{"formula": "chalcopyrite BeSiN2", "case": "N interstitial, in the growth that favours it most", "xc": "r2SCAN with HSE06 band edges", "remark": "further charges may be stable", "energy of defect formation with the Fermi level at the gap centre [eV]": 6.95}
{"formula": "Y3ScO6", "sg": "Ia-3", "case": "Zr on Y's site, in the growth that favours it most", "xc": "r2SCAN with HSE06 band edges", "energy of defect formation with the Fermi level at the gap centre [eV]": -1.68}